First-principles data

1. NaAsTe (R-3): the study of doping limits (r2SCAN, against HSE06's band edges) depth of the n-type pinning level below the bottom of the conduction band 0.23 eV
2. CuAg2PSe4 (I-4): the study of doping limits (r2SCAN, against HSE06's band edges) depth of the n-type pinning level below the bottom of the conduction band 0.74 eV
3. CaCd3S4 (Pmn21): the study of doping limits (r2SCAN+rVV10, against HSE06's band edges) depth of the n-type pinning level below the bottom of the conduction band -0.10 eV
4. SiAs4Te7 (P-3m1): the study of doping limits (r2SCAN+rVV10, against HSE06's band edges) depth of the n-type pinning level below the bottom of the conduction band 0.89 eV, E_pin(p-type) − E_VBM 0.46 eV